compound; system; method; remark; stable charge state for all Fermi levels in the gap [e]
cubic gallium monoarsenide; Li-Be pair (Liᵢ–Be_Ga); DFT-HSE06; shallow levels aren't counted; 0